Simulation summary

rev-vdW-DF2 predicts that rhombohedral MoSn2S6 (R-3, #148) (uniaxially strained by -1.5% along [0001], zero transverse strain) has an average nearest-neighbour interatomic distance of 2.465 Å, a d_min(Sn–first shell) of 2.622 Å and a longest Sn–neighbour distance in the first coordination sphere of 2.622 Å.
PBE gives tetragonal BaAl4Si3 (P4/mmm, #123) (at the lattice parameters of BaMg4Si3) an average nearest-neighbour interatomic distance of 2.758 Å and a mean Al-site bond distance (CN = 11) of 3.077 Å.
PBEsol gives cubic PrAu2Cd (Fm-3m, #225) (+2.25% biaxial strain parallel to (001), zero out-of-plane strain) (remark: not the ground state) an average nearest-neighbour interatomic distance of 3.069 Å, a d_min(Au–first shell) of 3.069 Å and a longest Au–neighbour distance in the first coordination sphere of 3.069 Å.
PBEsol gives HgZnTe2 (P-4m2) (-2.25% uniaxial strain along [110], other dimensions held) an average nearest-neighbour interatomic distance of 2.666 Å, a d_min(Zn–first shell) of 2.626 Å and a longest Zn–neighbour distance in the first coordination sphere of 2.626 Å.
PBEsol gives G-phase Ti6Ni16Ge7 (+3.6% biaxial strain parallel to (110), zero out-of-plane strain) an average nearest-neighbour interatomic distance of 2.421 Å, a d_min(Ti–first shell) of 2.668 Å and a longest Ti–neighbour distance in the first coordination sphere of 3.456 Å.
PBE predicts that orthorhombic ordered InP0.5As0.5 (Pmn21, #31) (uniaxially strained by +1% along [100], zero transverse strain) has an average nearest-neighbour interatomic distance of 2.606 Å, a d_min(In–first shell) of 2.585 Å and a longest In–neighbour distance in the first coordination sphere of 2.675 Å.
PBE gives LiMg6InO8 (P4/mmm) (on the lattice of LiMg6GaO8) an average nearest-neighbour interatomic distance of 2.052 Å and a mean In-site bond distance (CN = 6) of 2.115 Å.
r2SCAN+rVV10 predicts that hexagonal Ge2Bi2Te5 (P-3m1) (-1.5% biaxial strain in the (0001) plane, other dimensions held) has an average nearest-neighbour interatomic distance of 2.990 Å, a d_min(Ge–first shell) of 2.955 Å and a longest Ge–neighbour distance in the first coordination sphere of 2.975 Å.
PBEsol predicts that orthorhombic MoAg (Pmma, #51) (at the lattice parameters of MoIr) has an average nearest-neighbour interatomic distance of 2.615 Å and a mean Ag-site bond distance (CN = 12) of 2.744 Å.
PBEsol predicts that monoclinic LiTiS2 (C2/m, #12) (at the lattice parameters of LiCrS2) has an average nearest-neighbour interatomic distance of 2.441 Å and a mean Ti-site bond distance (CN = 6) of 2.439 Å.
PBEsol gives orthorhombic GeC (Pnnm, #58) (at the lattice parameters of SiC) an average nearest-neighbour interatomic distance of 1.715 Å and a mean Ge-site bond distance (CN = 3) of 1.932 Å.
PBEsol gives BaSrZr2O6 (P4/mmm) (+2.25% shear strain between [100] and [001]) an average nearest-neighbour interatomic distance of 2.237 Å, a d_min(Sr–first shell) of 2.850 Å and a longest Sr–neighbour distance in the first coordination sphere of 2.952 Å.
PBEsol predicts that tetragonal ZrO2 (+2.4% biaxial strain parallel to (001), zero out-of-plane strain) has an average nearest-neighbour interatomic distance of 2.096 Å, a d_min(Zr–first shell) of 2.096 Å and a longest Zr–neighbour distance in the first coordination sphere of 2.096 Å.
PBE+D3(BJ) predicts that rhombohedral LiLaPCl (R3m, #160) (at the lattice parameters of LiDyPCl) has an average nearest-neighbour interatomic distance of 2.659 Å and a mean La-site bond distance (CN = 6) of 2.861 Å.
PBEsol gives FeCo2NiB2 (Fmm2) (-3% biaxial strain in the (100) plane, other dimensions held) an average nearest-neighbour interatomic distance of 2.063 Å, a d_min(B–first shell) of 2.055 Å and a longest B–neighbour distance in the first coordination sphere of 2.080 Å.
PBE+D3(BJ) predicts that monoclinic ordered NbW0.5Mo0.5S4 (Cm, #8) (uniaxially strained by -4.5% along [001], zero transverse strain) has an average nearest-neighbour interatomic distance of 2.399 Å, a d_min(S–first shell) of 2.381 Å and a longest S–neighbour distance in the first coordination sphere of 2.438 Å.